Computed values

With HSE06, we obtain for C7H9Cl4Hg2NO in P-1, No. 2 a calculated direct gap E_g^dir of 4.20 eV, a calculated band gap including spin-orbit coupling of 4.12 eV and a calculated spin-orbit-corrected direct band-gap energy of 4.20 eV.
With HSE06, we obtain for As2CuNa5 in P63/mmc, No. 194 a calculated direct gap E_g^dir of 0.93 eV and a calculated band gap including spin-orbit coupling of 0.85 eV.
Calculations on Ga2Li2NiPdTi2 in P-4m2, No. 115 with HSE06 yield a calculated direct gap E_g^dir of 1.27 eV and a calculated band gap including spin-orbit coupling of 0.81 eV.
With HSE06, we obtain for C13H18N2O7 in P1 a calculated direct gap E_g^dir of 5.00 eV and a calculated band gap including spin-orbit coupling of 4.94 eV.
Calculations on C2H2N10Rb2 in P21/c with HSE06 yield a calculated direct gap E_g^dir of 5.67 eV and a calculated band gap including spin-orbit coupling of 5.63 eV.
With r2SCAN+rVV10, we obtain for Li3PmTe6Tm2 in C2/m, No. 12 (remark: 4f levels left out) a calculated direct gap E_g^dir of 1.87 eV, a calculated band gap including spin-orbit coupling of 0.94 eV and a calculated spin-orbit-corrected direct band-gap energy of 1.75 eV.
With r2SCAN, we obtain for Ca2K3O6Ru in C2/m, No. 12 a calculated direct gap E_g^dir of 1.75 eV.
Calculations on SrMg2H6 in P4/mmm with HSE06 yield a calculated direct gap E_g^dir of 3.78 eV and a calculated band gap including spin-orbit coupling of 3.76 eV.